Simulation summary

At the DFT-r2SCAN level, Al in Fm-3m (in tension along [211], other stresses relaxed) (remark: past the first instability in r2SCAN) shows a spacing of the Al-Al neighbours stretched most by the load at 15% strain in tension of 3.129 angstrom, a spacing of the Al-Al neighbours stretched most by the load at 17.5% strain in tension of 3.183 angstrom, a spacing of the Al-Al neighbours stretched most by the load at 20% strain in tension of 3.238 angstrom and a spacing of the Al-Al neighbours stretched most by the load at 22.5% strain in tension of 3.293 angstrom.